DFT results

* clean tungsten (110) surface, ordered monolayer of the carboxylic acid C7HF5O2 (R-COOH → RCOO* + ½ H2, R = pentafluorophenyl), 4.04 molecules/nm², 2 per cell: optB88-vdW on rev-vdW-DF2 geometries (remark: not checked against measurements) reaction energy per molecule relative to the uncoated surface and gas-phase molecules (negative = favorable) -2.92 eV
* pristine TiN(100), ordered monolayer of the thiol C6HF5S (R-SH → RS* + ½ H2, R = pentafluorophenyl), 3.74 molecules/nm², 2 per cell: rev-vdW-DF2 (remark: not checked against measurements) reaction energy per molecule relative to the uncoated surface and gas-phase molecules (negative = favorable) -1.62 eV, grafting energy per unit area from the vapour onto the ungrafted surface (negative = favourable) -6.0 eV/nm², work function of the surface without the monolayer 3.19 eV
* bare GaN(10-10), ordered monolayer of the amine C12H27N (R-NH2 → RNH2*, R = dodecyl), 4.06 molecules per nm², 2 per cell: BEEF-vdW on rev-vdW-DF2 geometries (remark: not checked against measurements; protons moved, so the layer isn't quite the equation's product) reaction energy per molecule relative to the uncoated surface and gas-phase molecules (negative = favorable) -2.28 eV
* bare SnO₂(110) in the rutile structure, ordered monolayer of the phosphonic acid C12H11O3P (R-PO(OH)2 → RPO3H* + H*, R = biphenyl-4-yl, H* on a surface anion), 4.66 molecules/nm², 2 per cell: optB88-vdW on rev-vdW-DF2 geometries (remark: not checked against measurements; sensitive to the slab's thickness; not every molecule is bonded to the surface; protons moved, so the layer isn't quite the equation's product) reaction energy per molecule relative to the uncoated surface and gas-phase molecules (negative = favorable) -3.51 eV
* bare NiAl(110), ordered monolayer of the phosphonic acid C18H39O3P (R-PO(OH)2 → RPO3* + H2, R = octadecyl), 4.33 molecules per nm², 1 per cell: rev-vdW-DF2 (remark: not checked against measurements) reaction energy per molecule relative to the uncoated surface and gas-phase molecules (negative = favorable) -3.62 eV, grafting energy per unit area from the vapour onto the ungrafted surface (negative = favourable) -15.7 eV/nm², work function of the surface without the monolayer 4.96 eV
* clean silver (111) surface, ordered monolayer of the sulfonic acid C8H18O3S (R-SO3H → RSO3* + ½ H2, R = octyl), 3.97 molecules/nm², 2 per cell: BEEF-vdW on rev-vdW-DF2 geometries (remark: not checked against measurements) reaction energy per molecule relative to the uncoated surface and gas-phase molecules (negative = favorable) -1.09 eV, work function of the surface without the monolayer 4.67 eV
* bare TiO₂(110) in the rutile structure, ordered monolayer of the carboxylic acid C9H18O2 (R-COOH → RCOO* + H*, R = octyl, H* on a surface anion), 5.23 molecules/nm², 2 per cell: r2SCAN+rVV10 on rev-vdW-DF2 geometries (remark: not checked against measurements; sensitive to the slab's thickness; not every molecule is bonded to the surface; protons moved, so the layer isn't quite the equation's product) reaction energy per molecule relative to the uncoated surface and gas-phase molecules (negative = favorable) -2.06 eV
* bare Ni(111), ordered monolayer of the phosphonic acid C12H24F3O3P (R-PO(OH)2 → RPO3H* + ½ H2, R = 12,12,12-trifluorododecyl), 4.81 molecules per nm², 1 per cell: rev-vdW-DF2 (remark: not checked against measurements) reaction energy per molecule relative to the uncoated surface and gas-phase molecules (negative = favorable) -2.32 eV, grafting energy per unit area from the vapour onto the ungrafted surface (negative = favourable) -11.2 eV/nm², work function of the surface without the monolayer 5.36 eV
* pristine AlN(10-10), ordered monolayer of the phosphonic acid C11H23O3P (R-PO(OH)2 → RPO3H* + H*, R = undec-10-enyl, H* on a surface anion), 2.59 molecules/nm², 2 per cell: r2SCAN+rVV10 on rev-vdW-DF2 geometries (remark: not checked against measurements; protons moved, so the layer isn't quite the equation's product) reaction energy per molecule relative to the uncoated surface and gas-phase molecules (negative = favorable) -7.61 eV
* clean rhodium (111) surface, ordered monolayer of the alkyne C8H6 (R-C≡CH → RCC* + ½ H2, R = phenyl), 4.02 molecules/nm², 2 per cell: BEEF-vdW on rev-vdW-DF2 geometries (remark: not checked against measurements) reaction energy per molecule relative to the uncoated surface and gas-phase molecules (negative = favorable) -1.81 eV, work function of the surface without the monolayer 5.36 eV
* Si(111) with a full monolayer of atomic H in atop positions, ordered monolayer of the alkene C13H24 (Si-H* + R-CH=CH2 → Si-CH2CH2R*, R = undec-10-enyl), 3.13 molecules/nm², 2 per cell: rev-vdW-DF2 (remark: not checked against measurements) reaction energy per molecule relative to the uncoated surface and gas-phase molecules (negative = favorable) -2.16 eV, grafting energy per unit area from the vapour onto the ungrafted surface (negative = favourable) -6.7 eV/nm²
* bare RuAl(110), ordered monolayer of the phosphonic acid C4H11O3P (R-PO(OH)2 → RPO3* + H2, R = butyl), 3.19 molecules per nm², 2 per cell: optB88-vdW on rev-vdW-DF2 geometries (remark: not checked against measurements; r2SCAN+rVV10's magnetism here may be an artefact; the molecules pull a cation off the surface, and may etch it) reaction energy per molecule relative to the uncoated surface and gas-phase molecules (negative = favorable) -3.15 eV